DFT results

CoB (space group I41/amd), -1% biaxial strain in the (001) plane by r2SCAN meta-GGA => energy relative to the unstrained structure 2.417 meV/atom, half-trace of the in-plane stress tensor (compression negative) -5.196 GPa
MgZnSe$_2$ (space group P3m1, no. 156) by PBEsol+D3 => computed energy gap 1.93 eV
antifluorite K$_2$SnCl$_6$, ε_[110] = -0.75%, uniaxial by DFT (PBEsol) => theoretical density 2.797 g/cm³, mean distance to the closest neighbouring atom 2.669 Å, minimum distance from Sn to its nearest neighbors 2.436 Å, longest center-to-vertex distance in the Sn coordination polyhedron 2.439 Å, mean lateral strain ε$_{lat}$ 0.202 %; vs experiment: unstrained K2SnCl6 (Fm-3m): density = 2.7 g/cm³ (specific gravity)
SnHg$_3$S$_4$ (space group P$\bar{4}$3m, no. 215) by rSCAN (remark: doubtful) => electron effective mass m* 0.31 m_0
C3Si (space group Pmma) by r2SCANh => computed energy gap 1.34 eV
BaSrCuAsO (space group Cm, no. 8) by DFT (PBEsol) (remark: doubtful: a label or description may not fit the structure that was computed) => energy measured from that of the Pm ordering with an unlike-pair fraction of 57% 3.277 meV/atom
Zr$_3$Pt$_2$NiSi$_3$ (space group P3m1, no. 156) by r2SCAN meta-GGA => atomic volume 18.1 Å^3/atom
Ba2SrIn3Ge3H3 (space group R3) by MACE-MPA-0 (machine-learned potential) => Hill shear modulus 23.81 GPa, Young's modulus (Voigt–Reuss–Hill average) 58.79 GPa, second-order elastic constant C$_{11}$ 78.16 GPa, second-order elastic constant C$_{12}$ 28.03 GPa, second-order elastic constant C$_{13}$ 20.89 GPa, second-order elastic constant C$_{33}$ 47.93 GPa